{"formula": "non-crystalline InGaZnO₄ formed by cooling at 3 kelvin per picosecond", "case": "24 Ga atoms, defect-free, quenched sample 2", "xc": "r²SCAN", "remark": "such values missed their lab check; a learned potential made the glass", "mean abs(C_Q) of Ga-71 over all sites [MHz]": 17.6, "mean abs(C_Q) of ⁷¹Ga (21 sites, Ga–O CN = 4) [MHz]": 17.2, "mean abs(C_Q) of ⁷¹Ga (3 sites, Ga–O CN = 5) [MHz]": 20.1}